Simulation summary

Calculations on a thin (10-10)-oriented layer of GaRhLa (with a thickness of about 12 Å, orientation given in the ordered crystal's own axes) with DFT-PBEsol yield an E_vac − EF of 2.71 eV.
With DFT-PBEsol, we obtain for the (1 1 0) NbTi2Sb surface (No. 123) (12.2 Å thick film) an E_vac − EF of 4.29 eV.
Calculations on the (100) surface of SrScP (P4/nmm) (16.6 Å film) with DFT-HSE06 yield an E_vac − EF of 3.12 eV.
With SG4, we obtain for the (100) surface of Ti5PdSb2 (I4/mcm) (10.4 Å film) an E_vac − EF of 4.14 eV.
With DFT-PBEsol, we obtain for the (1 1 0) Pd8Si2S surface (No. 12) (7.6 Å thick film) (remark: doubtful: the cells may differ in a second way, such as a distortion that only some of them made, so their differences needn't come from the stated change) an E_vac − EF of 4.95 eV.
Calculations on the (11-20) surface of Mg2InN (P63/mmc) (6.4 Å film) with DFT-PBEsol (remark: doubtful: the cells may differ in a second way, such as a distortion that only some of them made, so their differences needn't come from the stated change) yield an E_vac − EF of 3.65 eV.
With DFT-HSE06, we obtain for the (1 0 0) BiIrSb surface (No. 14) (12.2 Å thick film) (remark: doubtful) an E_vac − EF of 4.61 eV.
With DFT-PBEsol, we obtain for a thin (001)-oriented layer of Pt2Ta (~8 Å thick ({11-20} of the parent hexagonal lattice)) an E_vac − EF of 4.27 eV.